Simulation summary

monoclinic HfTaNbSi₆ (P2, No. 3); BEEF-vdW; near-Fermi-level density of states (DOS, window half-width ≈ 0.2 eV) 0.228 states/eV per atom
cubic MnAl (manganese aluminum) (Pm-3m, No. 221), +1% biaxial strain parallel to (111); SCAN+rVV10; net magnetic moment μ 1.67 μB per atom